{"compound": "an extra Pd atom in amorphous Ti35Al15N50", "system": "relaxed from the largest voids, mean over sites", "method": "r2SCAN", "remark": "this method missed its lab check; a learned potential made the glass; other atoms move most in some hops; the glass settled further at some sites; single hops understate the barrier to diffusion", "lowest single-hop migration barrier [eV]": 1.32, "solution energy at the saddle point of the lowest-barrier hop, relative to bulk Pd [eV]": 2.13}
{"compound": "additional silver atom in the amorphous Pd₈₀Si₂₀ matrix", "system": "relaxation started from the biggest holes in the network, averaged over sites", "method": "RPBE on r²SCAN geometries", "remark": "the same calculation in r2SCAN missed its lab check; a learned potential made the glass; single hops understate the barrier to diffusion", "lowest single-hop migration barrier [eV]": 0.82}
{"compound": "an extra V atom in amorphous Pd80Si20", "system": "relaxed from the largest voids, mean over sites", "method": "PBEsol on r²SCAN geometries", "remark": "the same calculation in r2SCAN missed its lab check; a learned potential made the glass; single hops understate the barrier to diffusion", "lowest single-hop migration barrier [eV]": 0.94}
{"compound": "additional yttrium atom in the amorphous Ta₄N matrix", "system": "relaxation started from the biggest holes in the network, averaged over sites", "method": "r2SCAN", "remark": "this method missed its lab check; a learned potential made the glass; single hops understate the barrier to diffusion", "lowest single-hop migration barrier [eV]": 2.78, "solution energy at the saddle point of the lowest-barrier hop, relative to bulk Y [eV]": 4.09}
{"compound": "additional boron atom in the amorphous WSi₂ matrix", "system": "relaxation started from the biggest holes in the network, averaged over sites", "method": "PBEsol on r²SCAN geometries", "remark": "the same calculation in r2SCAN missed its lab check; a learned potential made the glass; other atoms move most in some hops; single hops understate the barrier to diffusion", "lowest single-hop migration barrier [eV]": 0.95, "solution energy at the saddle point of the lowest-barrier hop, relative to bulk B [eV]": 1.27}
{"compound": "an extra Pt atom in amorphous Zr41Si11N48", "system": "relaxed from the largest voids, mean over sites", "method": "PBEsol on r²SCAN geometries", "remark": "the same calculation in r2SCAN missed its lab check; a learned potential made the glass; single hops understate the barrier to diffusion", "lowest single-hop migration barrier [eV]": 0.94, "solution energy at the saddle point of the lowest-barrier hop, relative to bulk Pt [eV]": 0.32}
{"compound": "additional lanthanum atom in the amorphous Ru₇₂B₂₈ matrix", "system": "relaxation started from the biggest holes in the network, averaged over sites", "method": "RPBE on r²SCAN geometries", "remark": "the same calculation in r2SCAN missed its lab check; a learned potential made the glass; some hops end in hardly any well; other atoms move most in some hops; single hops understate the barrier to diffusion", "lowest single-hop migration barrier [eV]": 2.59}
{"compound": "additional phosphorus atom in the amorphous Ni₅₀Ta₅₀ matrix", "system": "relaxation started from the biggest holes in the network, averaged over sites", "method": "r2SCAN", "remark": "this method missed its lab check; a learned potential made the glass; single hops understate the barrier to diffusion", "lowest single-hop migration barrier [eV]": 1.23}
{"compound": "additional tin atom in the amorphous Ru₇₂B₂₈ matrix", "system": "relaxation started from the biggest holes in the network, averaged over sites", "method": "PBEsol on r²SCAN geometries", "remark": "the same calculation in r2SCAN missed its lab check; a learned potential made the glass; other atoms move most in some hops; single hops understate the barrier to diffusion", "lowest single-hop migration barrier [eV]": 2.42}
{"compound": "additional indium atom in the amorphous Hf₄₁Si₁₁N₄₈ matrix", "system": "relaxation started from the biggest holes in the network, averaged over sites", "method": "r2SCAN", "remark": "this method missed its lab check; a learned potential made the glass; single hops understate the barrier to diffusion", "lowest single-hop migration barrier [eV]": 1.80, "solution energy at the saddle point of the lowest-barrier hop, relative to bulk In [eV]": 3.24}
{"compound": "an extra Pt atom in amorphous Ti35Al15N50", "system": "relaxed from the largest voids, mean over sites", "method": "RPBE on r²SCAN geometries", "remark": "the same calculation in r2SCAN missed its lab check; a learned potential made the glass; other atoms move most in some hops; the glass settled further at some sites; single hops understate the barrier to diffusion", "lowest single-hop migration barrier [eV]": 1.36, "solution energy at the saddle point of the lowest-barrier hop, relative to bulk Pt [eV]": 1.54}
{"compound": "additional lithium atom in the amorphous Cu₅₀Ta₅₀ matrix", "system": "relaxation started from the biggest holes in the network, averaged over sites", "method": "PBEsol on r²SCAN geometries", "remark": "the same calculation in r2SCAN missed its lab check; a learned potential made the glass; single hops understate the barrier to diffusion", "lowest single-hop migration barrier [eV]": 0.91}
{"compound": "additional lithium atom in the amorphous Ti₄₇N₃₃O₂₀ matrix", "system": "relaxation started from the biggest holes in the network, averaged over sites", "method": "PBEsol on r²SCAN geometries", "remark": "the same calculation in r2SCAN missed its lab check; a learned potential made the glass; single hops understate the barrier to diffusion", "lowest single-hop migration barrier [eV]": 0.68, "solution energy at the saddle point of the lowest-barrier hop, relative to bulk Li [eV]": -0.14}
{"compound": "additional niobium atom in the amorphous Ni₆₀Nb₄₀ matrix", "system": "relaxation started from the biggest holes in the network, averaged over sites", "method": "RPBE on r²SCAN geometries", "remark": "the same calculation in r2SCAN missed its lab check; a learned potential made the glass; single hops understate the barrier to diffusion", "lowest single-hop migration barrier [eV]": 1.30}
{"compound": "additional gallium atom in the amorphous W₄N matrix", "system": "relaxation started from the biggest holes in the network, averaged over sites", "method": "r2SCAN", "remark": "this method missed its lab check; a learned potential made the glass; the glass settled further at some sites; single hops understate the barrier to diffusion", "lowest single-hop migration barrier [eV]": 1.43, "solution energy at the saddle point of the lowest-barrier hop, relative to bulk Ga [eV]": 2.18}
{"compound": "additional sodium atom in the amorphous Ta₄N matrix", "system": "relaxation started from the biggest holes in the network, averaged over sites", "method": "RPBE on r²SCAN geometries", "remark": "the same calculation in r2SCAN missed its lab check; a learned potential made the glass; single hops understate the barrier to diffusion", "lowest single-hop migration barrier [eV]": 1.92, "solution energy at the saddle point of the lowest-barrier hop, relative to bulk Na [eV]": 4.54}